Computed values

formula	symmetry	theory	Ir–neighbour distance averaged over the 7 closest atoms [angstrom]	Rh–neighbour distance averaged over the 7 closest atoms [angstrom]
monoclinic BaGa5IrRh	C2/m	r2SCAN meta-GGA	2.522	2.517